| Crystal | Symmetry | Method | Remark | Computed band gap [eV] | experiment |
|---|---|---|---|---|---|
| La₃BiS₃ | P2₁3 | an optimally tuned hybrid with spin-orbit coupling | - | 1.19 | - |
| SnMoO₄ | P2₁3 | r²SCAN | - | 3.22 | - |
| HgOS | P6₃ | HSEsol | - | 1.23 | - |
| Tm₂CrO₆ | C2/c | HSE | 4f levels left out | 3.05 | - |
| Mg₁₅Ga₄O₂₁ | Cm | HSE | - | 4.94 | - |
| LiCa₃AlAs₂S₂ | P2/m | HSE | - | 1.66 | - |
| AgFeSe₂ | Pna2₁ | HSE | - | 1.56 | AgFeSe2 (phase not stated): band gap 0.23 eV |
| SnGeO4 | P21/c | HSE | - | 3.05 | - |
| Ag₁₂Mo₄O₁₇ | P2/m | r²SCAN | - | 0.88 | - |
| VSbI₂ | P3̄m1 | HSE | - | 1.77 | - |
| SrPd₇ClF₁₅ | R3 | r2SCAN0 | - | 3.99 | - |
| boron monoselenide | R3m | HSE06+D3 | - | 2.43 | - |
| KMgBO₃ | P2₁3 | HSEsol | - | 6.24 | - |
| Mg₈Zn₃GaSe₁₂ | P1 | HSEsol | - | 1.32 | - |
| CaSnF6 | P42/mcm | HSE | - | 7.51 | - |
| Co₂NiSb₃ | P6₃/mcm | r²SCAN | - | 0.00 | - |
| Mg₇Be₁₆Sb₂Te₂₃ | P1 | HSEsol | - | 1.16 | - |
| Cd₃Te₂Br₂ | P4̄m2 | HSE | - | 1.89 | - |
| Ta₇PtB₈ | Pmmn | r²SCAN | - | 0.00 | - |
| RhPSe | P2₁3 | HSE | - | 1.86 | - |
| LiMgCdGaO₄ | Pc | HSE | - | 3.83 | - |
| CsAg₂I₃ | Cmcm | HSE | - | 3.31 | - |
| Ag2CuTaTe4 | P-42m | HSE | - | 1.82 | - |
| copper iron sulfide | Pna2₁ | HSE | - | 1.49 | CuFeS2 (chalcopyrite, I-42d): band gap 0.53 eV |
| Y₇Sc₄AlN₁₂ | Cm | r2SCANh | - | 1.49 | - |
| InAl4As5 | P21 | HSE | - | 2.24 | - |
| CaAgSF | R-3m | HSE | - | 2.53 | - |
| Mg₅TeSe₃S | P3m1 | DD-r2SCANH with spin-orbit coupling | - | 1.15 | - |
| Cd₈BeTe₉ | C222 | DD-RSH-CAM with spin-orbit coupling | - | 1.09 | - |
| Fe₂Ni₂S | I4/m | r²SCAN | - | 0.00 | - |
| NiTi₁₇N₁₈ | P4/mmm | r²SCAN | - | 0.00 | - |
| Hf2O3Te | Pca21 | HSE | - | 1.75 | - |